Calculated properties

KLiTaNbO6 (R3) by SCAN (remark: doubtful) => harmonic average of the effective mass of holes over crystal directions 1.962 m_0
ScZnAlO4 (R3m), biaxially strained by +1% in the (0001) plane by GGA-PBEsol => V/N 10.9 A^3/atom
BVO4 (I-4) by r²SCAN => harmonic average of the effective mass of holes over crystal directions 2.472 m_0
HfSiO4 (hafnium silicate) (P2_1) by GGA-PBEsol => harmonic average of the effective mass of holes over crystal directions 1.729 m_0
ScAl3O6 (P-3m1) by HSEsol => calculated direct gap Eg,dir 5.759 eV
matlockite-type SrFBr by WC (remark: doubtful) => harmonic average of the effective mass of holes over crystal directions 1.099 m_0
KNaMg2As2 (P4mm), +3% biaxial strain in the (100) plane, other dimensions held by GGA-PBEsol => mean NN distance 2.919 angstrom, shortest bond length from Mg to its first coordination sphere 2.694 angstrom, longest Mg bond length in the first coordination shell 2.757 angstrom
HfSnS4 (I-4) by GGA-PBE => formation energy from the elements -0.76 eV per atom
double perovskite MgLa2TiO6, biaxially strained by -3% in the (001) plane by GGA-PBE => E_strain 19.84 meV atom⁻¹, average in-plane stress (tensile positive) -8.527 GPa
GaAl5N6 (R3) by SevenNet-l3i5+D3(BJ) (machine-learned potential) => min. optical phonon freq. at Γ (imag. as negative) 198.2 1/cm
Ni (Im-3m) by LDA => total magnetic moment per atom 0.35 μB per atom [experiment: Ni (bcc, Im-3m): saturation moment per atom 0.52 μB (film, grown on GaAs(100), thickness up to 3.5 nm)]
ordered GaTe0.5Se0.5 (P-3m1), biaxially strained by -2% in the (0001) plane by MACE-MPA-0+D3(BJ) (machine-learned potential) => V/N 26.3 A^3/atom
GeBiSbTe4 (P2), +2.4% biaxial strain in the (001) plane, other dimensions held by LDA => E_strain 9.837 meV atom⁻¹, average in-plane stress (tensile positive) 1.925 GPa
ordered Ta0.5Nb0.5P (Imm2) by r²SCAN => V/N 15.9 A^3/atom
Mo4S3Se4Te (Cm), +0.8% uniaxial deformation along [010] by r2SCAN+D3(BJ) => longest Se bond length in the first coordination shell 2.534 angstrom, average lateral strain -0.159 %
Al2Ru (Fm-3m) by GGA-PBE => V/N 16.8 A^3/atom
ordered Ta0.5Nb0.5N (Ama2), (100)-plane biaxial strain: +1.6%, cell clamped out of plane by GGA-PBE => E_strain 13.12 meV atom⁻¹, average in-plane stress (tensile positive) 11.87 GPa
ZrV5CN5 (P3m1), biaxially strained by -1% in the (0001) plane by PET-OMat-S (machine-learned potential) => V/N 9.1 A^3/atom
2H-SiC (P63mc), -0.75% biaxial strain in the (0001) plane by GW (G₀W₀@PBE) => calculated band-gap energy 3.07 eV [experiment: unstrained SiC (2H, P63mc): band gap 3.3 eV (298 K, indirect, approximate)]
cubic perovskite LAO by HSE06@PBE => calculated band-gap energy 5.17 eV [experiment: LaAlO3 (amorphous): band gap 5.6 eV]
In3O4Br (P4/mmm), external pressure of 16 GPa by r2SCAN+rVV10 (remark: doubtful) => N(E) within ~0.2 eV of EF 0.230 states/eV per atom
ordered Si0.5Ge0.5 (R-3m) by GFN1-xTB (tight binding) => min. optical phonon freq. at Γ (imag. as negative) 65.08 1/cm
Sc2AsPO8 (I-4m2), biaxially strained by -1.5% in the (001) plane by r²SCAN => electron effective mass 0.89 m_0
LaSc2BiO6 (R3) by GGA-PBEsol => min. optical phonon freq. at Γ (imag. as negative) 95.15 1/cm
AuGaGeTe4 (Aem2) by GGA-PBEsol => N(E) within ~0.4 eV of EF 0.322 states/eV per atom
LiGd5Te8 (I-4) by PBE+U => V/N 29.7 A^3/atom
FeCoPtNi (Pmmm) by GGA-PBE => N(E) within ~0.2 eV of EF 0.675 states/eV per atom, spin polarization around the Fermi energy -40.81 %, maximum site-projected spin moment 2.839 μB
Hf2Zr2C3As (R-3m) by r²SCAN (remark: doubtful: it includes the strain energy of another functional's geometry) => formation energy from the elements -1.12 eV per atom
PbCdSSe (R3m), -1% uniaxial deformation along [0001] by GGA-PBEsol => unit-cell edge length a 4.086 angstrom, c lattice constant 19.73 angstrom, calculated density 7.517 g/cm³, mean NN distance 2.811 angstrom, shortest bond length from Se to its first coordination sphere 2.831 angstrom, longest Se bond length in the first coordination shell 3.005 angstrom
ordered WS0.5Se1.5, nanosheet, in-plane uniaxial ε = +2%, ⊥ shortest lattice translation by SCAN => calculated direct gap Eg,dir 1.579 eV
CuAsO (Pnma) by r²SCAN => N(E) within ~0.4 eV of EF 0.095 states/eV per atom
Al4P2BiSb (Pmm2), -1.2% uniaxial strain along [010] by GGA-PBEsol => min. optical phonon freq. at Γ (imag. as negative) 42.76 1/cm